bcc molybdenum was studied in SCAN, where its electronic density of states near the Fermi level (within about 0.2 eV) equals 0.544 states/eV per atom and its mean carrier speed at the Fermi energy equals 8.678 10⁵ m/s.

Within GGA-PBE, a (11-20)-oriented surface of hafnium monosilicide (P6$_3$/mmc, hexagonal) (13.1 Å film) is found to have an electronic density of states near the Fermi level (within about 0.2 eV) of 0.392 states/eV per atom.

Within optB88-vdW, a (010)-oriented surface of ordered Hf$_{0.5}$ZrTi$_{0.5}$N (Amm2, orthorhombic) (3.8 Å film) is found to have an electronic density of states near the Fermi level (within about 0.2 eV) of 0.901 states/eV per atom.

barium disilicide (P6/mmm, hexagonal) was studied in GGA-PBE, where its electronic density of states near the Fermi level (within about 0.2 eV) equals 0.563 states/eV per atom and its mean carrier speed at the Fermi energy equals 5.725 10⁵ m/s.

Within PBE+D3(BJ), the (110) surface of CuTe (Fm-3m) (7.6 Å film) is found to have an electronic density of states near the Fermi level (within about 0.2 eV) of 0.668 states/eV per atom.

NiAs-type vanadium phosphide was studied in DFT-LDA, where its electronic density of states near the Fermi level (within about 0.2 eV) equals 0.656 states/eV per atom and its mean carrier speed at the Fermi energy equals 2.335 10⁵ m/s.

La1 Ru3 Sb1 Si1 (P-6m2, hexagonal) was studied in GGA-PBE, where its electronic density of states near the Fermi level (within about 0.2 eV) equals 0.864 states/eV per atom.

An ultrathin sheet of ordered Hf$_{0.5}$Ti$_{0.5}$SSe (Pm, monoclinic) (1 layer) was studied in rev-vdW-DF2 (remark: doubtful), where its electronic density of states near the Fermi level (within about 0.2 eV) equals 0.122 states/eV per atom.